{"compound": "MnFeO₂(OH)₂", "space_group": "Fdd2", "method": "a study of an altermagnet's splitting in HSE06 (with r²SCAN+U's k-mesh correction)", "remark": "from a coarse k-mesh", "mean AM spin splitting at the HSE06 level [eV]": 0.129}
{"compound": "Cs₂MgMn₂Te₄", "space_group": "P4₂/nnm", "method": "a study of an altermagnet's splitting in HSE06 (with r²SCAN+rVV10's k-mesh correction)", "mean AM spin splitting at the HSE06 level [eV]": 0.057}
{"compound": "NaBeFeO₃", "space_group": "Cc", "method": "a test of r²SCAN+U's magnetic order (no splitting calculated)", "mean AM spin splitting at the HSE06 level [eV]": 0.000}
{"compound": "Na₂Mn₂MoN₄", "space_group": "I4̄2m", "method": "a study of an altermagnet's splitting in HSE06 (with r²SCAN's k-mesh correction)", "mean AM spin splitting at the HSE06 level [eV]": 0.380}